Calculated properties

La2CuTiS6 (Fm-3m)
functional: GGA-PBE
DOS within ~0.2 eV of EF: 0.291 states/eV per atom

TiHf2Si6 (C222), on the lattice of TiTa2Si6
functional: AM05
DOS within ~0.2 eV of EF: 0.363 states/eV per atom

CdMg2Bi2 (P-3m1)
functional: DFT-LDA
DOS within ~0.2 eV of EF: 0.312 states/eV per atom
polycrystalline shear modulus in the Voigt-Reuss-Hill approximation: 7.27 GPa
Young's modulus E in the Hill approximation: 20.70 GPa
single-crystal elastic constant C11: 56.18 GPa
single-crystal elastic constant C12: 48.77 GPa
single-crystal elastic constant C13: 32.69 GPa

AgInSe2 (R3m)
functional: GGA-PBEsol
DOS within ~0.2 eV of EF: 0.177 states/eV per atom
mean Fermi velocity ⟨vF⟩: 2.932 10⁵ m/s
relative energy vs. the I-42d polymorph: 65.16 meV atom⁻¹

TaWC (C2/m)
functional: DFT-LDA
DOS within ~0.2 eV of EF: 0.368 states/eV per atom

Fe3Ni (P4/mmm)
functional: r2SCAN meta-GGA
DOS within ~0.2 eV of EF: 0.613 states/eV per atom
mean Fermi velocity ⟨vF⟩: 3.764 10⁵ m/s
spin polarisation near the Fermi level: -56.28 %
maximum spin magnetic moment on a single atom: 2.901 Bohr magnetons

NiAl2 (P-3m1), +0.5% biaxial strain in the (0001) plane
functional: GGA-PBEsol
DOS within ~0.2 eV of EF: 0.424 states/eV per atom
strain energy: 0.564 meV atom⁻¹
direction-averaged in-plane stress σip (positive for tension): 1.246 GPa

ordered Hg0.5Zn0.5Al3 (P4/mmm), +2.4% biaxial strain in the (110) plane
functional: PBE+D3(BJ)
DOS within ~0.2 eV of EF: 0.373 states/eV per atom

beta′-TaRu
functional: revPBE+SOC
DOS within ~0.2 eV of EF: 1.009 states/eV per atom
mean Fermi velocity ⟨vF⟩: 4.712 10⁵ m/s

Ba2SrSi6 (P-3m1)
functional: GGA-PBEsol
DOS within ~0.2 eV of EF: 0.308 states/eV per atom

W2BSi (P-6m2), on the lattice of W2CSi
functional: GGA-PBEsol
DOS within ~0.2 eV of EF: 0.676 states/eV per atom
mean Fermi velocity ⟨vF⟩: 3.656 10⁵ m/s

La2MnAlO6 (P4/mmm), at 12 GPa
functional: GGA-PBE
remark: doubtful: the average over energy may be far from the value at the Fermi level itself, and can even change the other way
DOS within ~0.2 eV of EF: 0.209 states/eV per atom
spin polarisation near the Fermi level: -47.50 %

Hf2P3I3 (Pm), +1.6% biaxial strain in the (001) plane
functional: PBE+D3(BJ)
DOS within ~0.2 eV of EF: 0.180 states/eV per atom
strain energy: 2.730 meV atom⁻¹
direction-averaged in-plane stress σip (positive for tension): 1.087 GPa

MnAuAl4 (I422)
functional: GGA-PBE
DOS within ~0.2 eV of EF: 0.412 states/eV per atom
maximum spin magnetic moment on a single atom: 2.132 Bohr magnetons

TaMnB2 (Amm2)
functional: vdW-DF-C09
DOS within ~0.2 eV of EF: 0.554 states/eV per atom
mean Fermi velocity ⟨vF⟩: 3.076 10⁵ m/s
spin polarisation near the Fermi level: 34.91 %
maximum spin magnetic moment on a single atom: 1.591 Bohr magnetons

In2MnFeO6 (P-6m2), +2.25% shear strain between [0001] and [1-100]
functional: DFT-LDA
remark: doubtful
DOS within ~0.2 eV of EF: 0.099 states/eV per atom
spin polarisation near the Fermi level: -38.04 %

Zr4CN3 (Cmmm)
functional: GGA-PBEsol
DOS within ~0.2 eV of EF: 0.289 states/eV per atom

Ti2PSn (P6_3/mmc), on the lattice of Ti2BSn
functional: GGA-PBEsol
DOS within ~0.2 eV of EF: 0.630 states/eV per atom

Ti3Nb (Imm2), -3% biaxial strain in the (100) plane
functional: DFT-LDA
DOS within ~0.2 eV of EF: 1.282 states/eV per atom
mean Fermi velocity ⟨vF⟩: 2.760 10⁵ m/s

ReSTe (P63mc)
functional: r²SCAN+D3(BJ)-ATM+SOC
DOS within ~0.2 eV of EF: 0.775 states/eV per atom
polycrystalline shear modulus in the Voigt-Reuss-Hill approximation: 21.49 GPa
Young's modulus E in the Hill approximation: 54.60 GPa
single-crystal elastic constant C11: 88.03 GPa
single-crystal elastic constant C12: 14.80 GPa
single-crystal elastic constant C13: 27.39 GPa

RuNbO4 (Cmmm)
functional: rSCAN
DOS within ~0.2 eV of EF: 0.387 states/eV per atom
spin polarisation near the Fermi level: -68.61 %
maximum spin magnetic moment on a single atom: 1.011 Bohr magnetons

Ta2NbRu3 (P4/mmm), -3% biaxial strain in the (001) plane
functional: PW91
DOS within ~0.2 eV of EF: 0.899 states/eV per atom

Mn3IrN (Pm-3m)
functional: r2SCAN meta-GGA
remark: doubtful
DOS within ~0.2 eV of EF: 1.266 states/eV per atom

Ta2Nb3C2N3 (Amm2), -1% biaxial strain in the (001) plane
functional: LAK
DOS within ~0.2 eV of EF: 0.484 states/eV per atom